DFT results

formula; symmetry; case; functional; remark; result
rhombohedral Ag₂ZrBr₆; R-3; -; r2SCAN+rVV10; -; formation energy -1.07 eV/atom
orthorhombic Lu₃Pd₂Ga₉; Immm; -; r2SCAN+rVV10; -; volume 17.1 Å³/atom
orthorhombic Li₄VS₄; Pnma; -; r2SCAN+rVV10; -; "density 2.08 g/cm³; energy above competing phases 53 meV/atom; cohesive energy 3.95 eV/atom; states at Fermi level 0.15 per eV per atom"
MgHg2Se3; Imm2; neutral Se vacancy; r2SCAN+rVV10; -; change of the net moment by a vacancy 0.00 μB
orthorhombic Mg₆Cu₂In; Immm; (010) slab; LDA; -; work function 3.27 eV
enargite-type Cu₃PS₄; -; -; HSE06; -; calculated least direct gap 2.37 eV
tetragonal TbTa₂Os₂; I4/mmm; -; PBEsol; -; "density 14.98 g/cm³; energy above competing phases 68 meV/atom; states at Fermi level 0.56 per eV per atom"
double perovskite Sr₂InTaO₆; -; -; r2SCAN; -; "shear modulus 80 GPa; Young's modulus 206 GPa"
Ga2SiTe; I-42d; (110) surface; the study of adsorption in HSE06+D4 (starting from r2SCAN+rVV10's structures); -; "adsorption energy of O by HSE06+D4 -0.13 eV; adsorption energy of S by HSE06+D4 -0.64 eV; adsorption energy of O less that of S by HSE06+D4 0.509 eV"
monoclinic CsKGeS₃; C2/m; -; r2SCAN+rVV10; -; bulk modulus 20 GPa
La2Cu9In3; Pnnm; -; r2SCAN; -; volume 16.9 Å³/atom
orthorhombic Cu₂SiS₃; Cmc2₁; -; r2SCAN; -; formation energy -0.55 eV/atom
tetragonal Y₂Cu₂In; P4/mbm; -; r2SCAN; -; "shear modulus 33 GPa; Young's modulus 87 GPa"
rhombohedral Ca₄PtO₆; R-3c; (21-31) slab; r2SCAN; -; surface energy 1.29 J/m2
orthorhombic La₂HfSe₅; Pnma; Ca dopant on a La site (CaLa); the study of a defect (r2SCAN+rVV10, against HSE06's band edges); -; defect's formation energy in mid-gap, under the growth that favours it 0.08 eV
orthorhombic Fe₂NiB; Pnma; -; r2SCAN; -; "largest atomic moment 2.51 μB; magnetisation 1.55 T; size of the spin polarisation at Fermi level 36 %; lead of parallel spins over the best other order 109 meV per magnetic atom"
orthorhombic CaAg₅Al₇; Imm2; -; r2SCAN; -; formation energy -0.15 eV/atom
monoclinic NiAl₁₅W₈O₄₈; C2; -; HSE06; -; formation energy -2.56 eV/atom
TiTa6Mo5; Cmmm; -; r2SCAN; the magnetic order is undecided; magnetic moment 0.06 μB/atom
tetragonal ThSnPo; I4/mmm; -; r2SCAN; -; energy of the cheapest swap of two unlike atoms 1.67 eV
PbCo7B16O32; C2; -; r2SCAN+U; -; formation energy -2.23 eV/atom
tetragonal CuRhSnS₄; P4₁22; (110) slab; r2SCAN; -; surface energy 0.76 J/m2
monoclinic BaAuO₂; C2/m; -; r2SCAN; -; bulk modulus 82 GPa
half-Heusler YNiSb; -; -; HSE06; -; calculated band gap 0.45 eV